r2SCAN meta-GGA run on Al4PAs2Sb (R3m), -0.5% uniaxial strain along [0001] (remark: without LO-TO splitting) finished: top zone-centre optical mode = 435 1/cm
DFT (PBEsol) run on rhombohedral perovskite lanthanum aluminate (remark: without LO-TO splitting) finished: top zone-centre optical mode = 755 1/cm
PBEsol+D3 run on indium monotelluride-II, at p = 4 GPa (remark: without LO-TO splitting) finished: top zone-centre optical mode = 113 1/cm
DFT (PBE) run on ZrSiC₂ (P3m1, #156) (remark: without LO-TO splitting) finished: top zone-centre optical mode = 792 1/cm
PBE+D2 run on Si₅Ge₃ (P-43m, #215), at p = 2 GPa (remark: without LO-TO splitting) finished: top zone-centre optical mode = 491 1/cm
PET-OMat-S (machine-learned potential) run on Sn₄SeSTe₂ (P4/mmm, #123) (remark: without LO-TO splitting) finished: top zone-centre optical mode = 94 1/cm
PBE+D3(BJ) run on tantalum ditelluride (P6₃/mmc, #194) (remark: without LO-TO splitting) finished: top zone-centre optical mode = 221 1/cm
PET-OMat-S (machine-learned potential) run on Na2CoSnO4 (C2/m) (remark: without LO-TO splitting) finished: top zone-centre optical mode = 537 1/cm